formula; symmetry; theory; remark; absorption threshold for vertical transitions at α = 1 μm⁻¹ [eV]; computed blueshift of the absorption onset from the bandgap [eV]; absorption threshold for vertical transitions at α = 10 μm⁻¹ [eV]; α_dir(589 nm) [per μm]; ideal solar conversion efficiency of a 0.5 micron thick PV cell without phonon-assisted absorption [%]
monoclinic bismuth titanate; Pc, monoclinic; r²SCAN shifted to the HSE06 gap; -; 4.16; 0.33; 4.55; 0.00; 0.0
Cs2LuF5; C2/m; r²SCAN shifted to the HSE06 gap; -; 8.84; 0.19; 10.25; 0.00; 0.0
Li2SrSnS4; I-42m; r²SCAN shifted to the HSE06 gap; -; 4.12; 0.49; 4.29; 0.00; 0.0
monoclinic C9H20N2O4; P21, monoclinic; r²SCAN+rVV10 shifted to the HSE06 gap; -; 6.91; 0.16; 7.59; 0.00; 0.0
trigonal Cs3SrPb2F9; P-3m1, trigonal; r²SCAN shifted to the HSE06 gap with spin–orbit coupling; -; 4.38; 0.04; 5.17; 0.00; 0.0
orthorhombic Cm3NbO7; Cmcm, orthorhombic; r²SCAN shifted to the HSE06 gap; -; 3.77; 0.06; 4.33; 0.00; 0.3
monoclinic ErMoO4F; P21/c, monoclinic; r²SCAN shifted to the HSE06 gap; 4f levels left out; 5.37; 0.13; 5.43; 0.00; 0.0
triclinic Li8Mn4O11; P1, triclinic; r²SCAN+U shifted to the HSE06 gap; -; 3.37; 0.05; 4.27; 0.00; 1.7
trigonal Rb3LiCd2H8; P-3m1, trigonal; r²SCAN shifted to the HSE06 gap; -; 5.12; 0.42; 5.39; 0.00; 0.0
rhombohedral KSmIn2Br6; R3, rhombohedral; r²SCAN+rVV10 shifted to the HSE06 gap; 4f levels left out; 4.14; 0.12; 4.17; 0.00; 0.0
tetragonal Sr2IBrF2; P4mm, tetragonal; r²SCAN+rVV10 shifted to the HSE06 gap; -; 5.84; 0.11; 6.37; 0.00; 0.0
monoclinic Ac2MgZrO6; P21/c, monoclinic; r²SCAN shifted to the HSE06 gap; -; 6.28; 0.14; 6.52; 0.00; 0.0
monoclinic BaCo(SeO3)2; C2/c, monoclinic; r²SCAN+U shifted to the HSE06 gap; -; 4.25; 0.10; 5.06; 0.00; 0.0
triclinic C12H13NO6; P-1, triclinic; r²SCAN+rVV10 shifted to the HSE06 gap; -; 3.74; 0.06; 3.88; 0.00; 0.4
trigonal MgSnTeO6; P321, trigonal; r²SCAN shifted to the HSE06 gap; -; 4.38; 0.31; 5.35; 0.00; 0.0
rhombohedral Sr2YAsO6; R-3, rhombohedral; r²SCAN shifted to the HSE06 gap; -; 6.50; 0.75; 6.83; 0.00; 0.0